Computed values

α-Al2O3, C_Al-O_i, charge -3, atom: Al with 5 O at 1.76 to 2.27 Å and 1 C at 1.86 Å, 1.9 Å from the defect by HSE06 ΔSCF on r2SCAN geometries (remark: such values missed their lab check, which had only other elements) → core-level Al 2p binding-energy shift (relative to the perfect crystal) -1.96 eV
wurtzite AlN, O_N-S_N, charge 0, atom: Al with 1 O at 1.88 Å, 2 N at 1.93 to 1.94 Å, 1 S at 2.37 Å and 1 Al at 2.54 Å, 1.9 Å from the defect by PBEsol ΔSCF on r2SCAN geometries (remark: such values missed their lab check, which had only other elements) → core-level Al 2p binding-energy shift (relative to the perfect crystal) -0.58 eV